Simulation summary

1. Ag2YInS4 in I-4: revPBE CBM effective mass 0.31 m_e
2. LiAgCl2 in R-3m: PET-MAD-S 1.6 (machine-learned potential) formation enthalpy -1.36 eV atom⁻¹
3. triclinic Na4CuPdF8 in P-1, #2, (001)-plane biaxial strain: -1.2%: r²SCAN longest F bond length in the first coordination shell 1.993 angstrom, εzz (z normal to the (001) plane) 1.403 %
4. PdNiGeSi in Pmn21, -3% biaxial strain in the (001) plane, other dimensions held: GGA-PBEsol density of states N(E) averaged over approximately EF ± 0.2 eV 0.262 states/eV per atom, strain energy per atom 31.97 meV/atom, average in-plane stress (tensile positive) -13.08 GPa
5. orthorhombic SiO2 in P2_12_12_1, #19, ε_biax = +1.5% in the (100) plane, all other strains zero: non-SCC DFTB (tight binding) strain energy per atom 1.404 meV/atom, average in-plane stress (tensile positive) 1.093 GPa
6. orthorhombic KLaZr2O6 in Amm2, #38: GGA-PBE (remark: doubtful: it includes the strain energy of another functional's geometry) formation enthalpy -3.28 eV atom⁻¹
7. orthorhombic ordered Li4Ba0.5Sr0.5B2O6 in Cmmm, #65: PBE+D3(BJ) orientationally averaged effective hole mass (harmonic average) 2.362 m_e
8. monoclinic SnGe2Se3 in Cm, #8, (001)-plane biaxial strain: -0.8%: GGA-PBE mean atomic volume 25.3 Å^3/atom